Computed values

transition-state theory on r2SCAN+rVV10 gives the etch step (*O)3SiF + HF(g) → (*O)2SiF2 + *OH (HF breaking the Si-O back bond, with a neighbouring group of the surface as the proton's relay) on α-cristobalite SiO2(101) with 4.9 NH2 per nm² (1.63 nm² surface cell) (remark: this method missed its lab check on barriers; the surface is metastable, as it has a lower form) a common logarithm of the rate in s⁻¹ per empty site for crossing the barrier from the gas at 1 Torr and 250 °C of -1.9, a common logarithm of the rate in s⁻¹ per empty site for crossing the barrier from the gas at 1 Torr and 600 °C of -0.3, a log10 k (k in s⁻¹, reaction from the adsorbed state, 25 °C) of -5.6, a log10 k (k in s⁻¹, reaction from the adsorbed state, 250 °C) of 2.0 and a log10 k (k in s⁻¹, reaction from the adsorbed state, 600 °C) of 6.1.